Task: estimate the r²SCAN with HSE06 band edges result for the interface between Er and SiGe (001) (remark: 4f levels left out).
Answer: Schottky barrier to the conduction band 0.249 eV and Schottky barrier to the valence band 0.786 eV

Task: estimate the r²SCAN+rVV10 result for fcc Pt (110) deposited on tetragonal InGaP$_2$ (100) [zincblende (110)].
Answer: minimum interfacial distance 2.30 Å and interface dipole 0.477 eV

Task: estimate the r²SCAN+rVV10 with HSE06 band edges result for antifluorite Mg$_2$Si (110) on rhombohedral RbNdO$_2$ (0001), fit 2 (remark: 4f levels left out).
Answer: band offset VBM(film) − VBM(substrate) -0.0640 eV and band offset CBM(film) − CBM(substrate) -4.32 eV

Q: What does r²SCAN+rVV10 with HSE06 band edges give for cubic AgBr (100) on ilmenite-type CaSnO$_3$ (0001), fit 2?
A: The band offset VBM(film) − VBM(substrate) is 1.52 eV and the band offset CBM(film) − CBM(substrate) is -1.34 eV.

Q: What does r²SCAN+rVV10 give for P6/mmm VB2(10-11) on Fm-3m Al(100)?
A: The work of separation is 2.65 J m-2, the minimum interfacial distance is 2.20 Å and the contact potential difference Φ(film) − Φ(substrate) is 0.431 eV.

Q: What does r²SCAN+rVV10 with HSE06 band edges give for cubic SrTiO$_3$ (110) on rhombohedral Sb$_2$Te$_3$ (0001)?
A: The band offset VBM(film) − VBM(substrate) is -2.86 eV and the band offset CBM(film) − CBM(substrate) is 0.265 eV.

Task: estimate the HSE06 with spin–orbit coupling result for GaSb/AlSb, pseudomorphic on AlSb(110).
Answer: band offset CBM(second layer) − CBM(first layer) 0.608 eV, band offset VBM(first layer) − VBM(second layer) 0.494 eV, calculated bandgap of the first layer 0.441 eV and calculated bandgap of the second layer 1.54 eV
As measured, the interface of GaSb with AlSb has a conduction band offset of 0.51 eV (in size, (100) face, AlSb on GaSb(100), photoemission) and a valence band offset of 0.4 eV (in size).

Task: estimate the r²SCAN+rVV10 result for Pnma BeAl2O4(100) on Fm-3m LiI(100).
Answer: work of separation 1.62 J m-2, minimum interfacial distance 1.92 Å and interface dipole -0.697 eV